First-principles data

Ti5Mn3 (P4/mmm), (100) surface, ending in Ti2Mn2 over Ti3Mn
functional: r2SCAN meta-GGA
work function: 3.70 eV

(1 0 1) In3Rh4Sc surface (No. 139), outermost layer a half-occupied layer of In, subsurface Rh, In, Rh and Sc
functional: r2SCAN meta-GGA
work function: 4.41 eV

(1 0 1) distrontium iridium tetroxide surface (No. 139), outermost layer a half-occupied layer of O, subsurface Sr
functional: r2SCAN meta-GGA
work function: 2.91 eV

Sc2Rh5ZnB2 (P4/mbm), (110) surface, ending in ScRh2 over B
functional: r2SCAN meta-GGA
work function: 4.32 eV